First-principles data

Crystal	Functional	Remark	Energy of the proposed path's top above the separately adsorbed reactants [eV]
surface reaction H2O(ads) + O(ads) → 2 OH(ads) on Mo(321)	rev-vdW-DF2	this method missed its lab check; no saddle, as the path falls straight to the products; the top lies below the separated reactants or products	-0.05